Formula & Case & Functional & Remark & Result \\
\hline
hexagonal close-packed Sr & relaxed using the r2SCAN functional & LAK & - & ρ₀λ product along a (constant mean free path approximation) 35.6 ×10⁻¹⁶ Ω m²; ρ₀λ product along c (constant mean free path approximation) 21.8 ×10⁻¹⁶ Ω m²; ρ·λ (constant-MFP model, with ρ taken as 3/Tr σ) 29.4 ×10⁻¹⁶ Ω m² \\
pristine Co(0001) & ordered monolayer of the carboxylic acid C3H6O2 (R-COOH → RCOO* + ½ H2, R = ethyl), 3.81 molecules/nm², 1 per cell & BEEF-vdW on rev-vdW-DF2 geometries & this kind of calculation missed its lab check; such changes were mostly too negative & coating-induced work function change -1.26 eV \\
pristine Au(111) & ordered monolayer of the phosphonic acid C8H19O3P (R-PO(OH)2 → RPO3H* + ½ H2, R = octyl) & r²SCAN+rVV10 on rev-vdW-DF2 geometries & not checked against measurements; without the herringbone reconstruction; a small difference, which magnifies errors & reaction energy per additional molecule as coverage goes from 3.43 to 3.92 nm⁻² (negative if favourable) -1.2 eV; reaction energy per additional molecule as coverage goes from 3.92 to 4.58 nm⁻² (negative if favourable) -1.7 eV \\
a single Zn adatom on bare TiN(100) & - & RPBE & the same calculation in r2SCAN+rVV10 missed its lab check on barriers; the program warned about an electronic state & lowest hopping diffusion barrier 0.018 eV \\
4H-CSi & nearest-neighbor $\mathrm{Vac_{C}}$–$\mathrm{F_{C}}$ pair, 4H polytype, charge +2, spin 1/2, on the quasi-cubic site of C and the quasi-cubic site of C, about C1 symmetry, nucleus: Si with 2 C at 2.01 to 2.04 Å and 3 Si at 2.35 to 2.65 Å, 2.65 Å from the atom with the most spin & r²SCAN on HSE06 geometries & the isotropic part lacks core polarization & ²⁹Si a$_{iso}$ 82.7 MHz; axial component b of the ²⁹Si hyperfine tensor (A∥ = a + 2b) -9.78 MHz \\
pristine Mo(110) & C atom (in C8H13Pt; bonded to H and 2 C, and to 2 Mo of the surface) of the adsorbed product of the step Pt(MeCp)Me3 → Pt(MeCp)Me2* + Me*, surface coverage 0.89 nm⁻² & RPBE ΔSCF on r²SCAN+rVV10 geometries & not checked against measurements; the product may have lower forms & core-level C 1s binding-energy shift (relative to C bonded to H, 2 C and Pt in gaseous Pt(MeCp)Me3, 1.43, 1.43 and 2.33 Å from its heavy neighbours, after adding the adsorbate-free surface's work function) -1.28 eV \\
dissociation of adsorbed CH$_2$C(C)C into adsorbed CHC(C)C and H on Ni(111) & - & optB88-vdW//rev-vdW-DF2 & not checked against measurements & ΔE$_{rxn}$ (species adsorbed separately) 0.53 eV \\
adsorbed SiBr$_2$CH$_3$ on the silicon-terminated (210) surface of TiSi (indexed with b < c < a) & - & optB88-vdW//rev-vdW-DF2 & the same calculation in rev-vdW-DF2 missed its lab check & energy of formation from CH$_4$(g), SiH$_4$(g), HBr(g) and H$_2$(g) -3.18 eV \\
fluorinated monoclinic ZrO2(-111), with 18.0 F per nm² & top Zr atom (originally bonded to already come out onto the surface, 6.4 Å from its site, and has 6 F) carrying 2 Br (the surface has 2 F fewer), in a rebuilt form of the surface, 1.33 nm² cell & r²SCAN+rVV10 & the surface has many rebuilt forms, and lower ones may exist; the surface is metastable, as it has a lower form & Zr Bader charge 2.58 e; Q$_{Bader}$(ligands, total) -1.13 e; distance the Zr atom is displaced outwards 0.01 Å; shortest surface bond of the Zr atom 2.21 Å; number of bonds anchoring the zirconium atom to the surface that remain 3 \\
m-HfO$_2$ & nearest-neighbor $\mathrm{H_{i}}$–$\mathrm{N_{O}}$ pair, charge 0, at a 3-fold site of O, C1 symmetry, local vibrational mode: the 2nd highest of 2, a bend or wag of H across its bond to N & r2SCAN & - & harmonic vibrational frequency 909 cm-1; harmonic vibrational frequency with the defect's ¹⁴N replaced by ¹⁵N 905 cm-1 \\
reaction Ir(MeCp)(chd)(g) → Ir(s) + chd(g) + 17/18 cyclo[C(CH2)CHCHCHCH](g) + 1/3 CH4(g) & chd: 1,3-cyclohexadiene & ωB97M(2) with measured sublimation enthalpies & the same calculation in ωB97M-V missed its lab check & ΔH(298 K) of reaction 1.58 eV \\
bare Ru(0001) surface & reaction Ru(C6H6)(chd) → C12H13Ru* + H* (by C-H scission; Ru(C6H6)(chd) = (benzene)(1,3-cyclohexadiene)ruthenium) at a full inhibitor layer of bis(dimethylamino)dimethylsilane (bound by SiMe2(NMe2)2 → SiC6H17N2* + ½ H2; 1.9 per nm²), simulation cell cross-section 1.57 nm² & r²SCAN+rVV10 & an unconfirmed saddle; the inhibitors move aside, over an unknown barrier & interatomic distance between the reacting carbon and hydrogen atoms at the transition state 1.54 Å; interatomic distance between the reacting hydrogen and ruthenium atoms at the transition state 1.63 Å; interatomic distance between the reacting carbon and ruthenium atoms at the transition state 2.45 Å \\